Hg4S7SeZn4 [P3m1], -3% uniaxial strain along [0001] by PBE (remark: without LO-TO splitting) => highest phonon wavenumber at q = 0 (without LO–TO splitting) 322 cm⁻¹
Al4As2PSb [Pm] by PBE (remark: without LO-TO splitting) => highest phonon wavenumber at q = 0 (without LO–TO splitting) 389 cm⁻¹
K5LiS6 [Amm2] by SevenNet-0+D3(BJ) (machine-learned potential) (remark: doubtful: it relaxed to a cell whose proportions differ from the given one's by over 8%; without LO-TO splitting) => highest phonon wavenumber at q = 0 (without LO–TO splitting) 483 cm⁻¹
MoRu2Ti [P4/mmm] by PET-OMat-S (machine-learned potential) (remark: without LO-TO splitting) => highest phonon wavenumber at q = 0 (without LO–TO splitting) 282 cm⁻¹